Calculated properties

A sheet of SrBiSe2F was studied in r2SCAN+rVV10 (remark: doubtful: the cell's symmetry or starting geometry may have kept it from a lower structure), where its IP equals 5.4 eV. The (11-20) surface of RbMoTeO6 [P312] (10.7 Å film) was studied in HSE06, where its IP equals 8.2 eV. the CdAlSbS (11-20) surface [R3m, rhombohedral] (6.4 Å slab) was studied in PBEsol+D3(BJ), where its IP equals 5.3 eV. Within PBEsol, the NaIn2I3 (001) surface [Immm, orthorhombic] (7.2 Å slab) is found to have an IP of 5.0 eV. the Ca2BN2F (001) surface [Pnma, orthorhombic] (9.9 Å slab) was studied in PBEsol, where its IP equals 4.5 eV. Within HISS, the Rb2AgVSe4 (100) surface [Fddd, orthorhombic] (4.4 Å slab) is found to have an IP of 5.2 eV. Within rVV10, the Mg5SSe4 (010) surface [Immm, orthorhombic] (5.4 Å slab) is found to have an IP of 5.5 eV. Within PBEsol, the (010) surface of In2AlBSb4 [Cm] (8.6 Å film) is found to have an IP of 4.7 eV. A tellurium-for-sulfur substitution (Te_S) in a sheet of InGeS3 (with 4.17% tellurium) was studied in HSE06 (remark: doubtful), where its IP equals 6.8 eV. A (001) film of BaMgS2 (about 9 Å thick (on the ordered crystal's own axes)) was studied in HSE06, where its IP equals 5.0 eV. A sheet of CdMn2Br6 was studied in HSE06, where its IP equals 7.3 eV. The (010) surface of YGe2NbO6 [Amm2] (6.2 Å film) was studied in SOGGA, where its IP equals 6.3 eV. Within PBEsol, the RbAlSbH (11-20) surface [R3m, rhombohedral] (4.4 Å slab) is found to have an IP of 3.7 eV. Within r2SCAN+D4, a sheet of SiTe [Cmc2_1, orthorhombic] (3L) is found to have an IP of 4.6 eV. the BaRuPtO6 (11-20) surface [P312, trigonal] (10.5 Å slab) was studied in r2SCAN+rVV10, where its IP equals 5.7 eV. the HgZn2O3 (010) surface [Fdd2, orthorhombic] (15.3 Å slab) was studied in r2SCAN+SOC, where its IP equals 5.7 eV. the MgHg3SeTe3 (11-20) surface [R3m, rhombohedral] (4.5 Å slab) was studied in r2SCAN, where its IP equals 5.5 eV. A (100) film of Ca2CuFeO3S (roughly 8 Å in thickness, outermost Fe sites occupied by Al) was studied in HSE06 (remark: doubtful), where its IP equals 4.2 eV. Within PBEsol+D3+SOC, a sheet of In2Ga2S3Se [Cm, monoclinic] (number of layers: 1) (remark: doubtful) is found to have an IP of 6.2 eV. Within HISS, the (100) surface of Rb2NiBr5 [I4mm] (11.1 Å film) is found to have an IP of 7.4 eV. Within PBEsol, the (110) surface of OsRuP4 [P2/m] (5.0 Å film) is found to have an IP of 4.8 eV. Within HSE06, the TlGaO2 (010) surface [Ima2, orthorhombic] (12.0 Å slab) is found to have an IP of 5.3 eV. Within SCAN, the Cd2HgSSe2 (100) surface [I-4m2, tetragonal] (8.5 Å slab) is found to have an IP of 5.8 eV. Within HSEsol, the (11-20) surface of Ga3AlAs3Sb [R3m] (6.1 Å film) is found to have an IP of 5.4 eV.